First-principles data

## Ga5InSr3Ba2 (P-6m2, No. 187)
HISS results
density of states N(E) averaged over approximately E_F ± 0.4 eV: 0.478 states/eV per atom